B19 PdTi (space group Pmma, #51) (+1.12% [001]/[100] shear strain) was studied in LDA, where its N(E) within ~0.2 eV of E<sub>F</sub> equals 1.195 states/eV per atom and its average Fermi velocity equals 2.910 10⁵ m/s.
Al<sub>4</sub>NiRh<sub>3</sub> (space group P4/mmm, #123) was studied in WC, where its N(E) within ~0.2 eV of E<sub>F</sub> equals 0.404 states/eV per atom.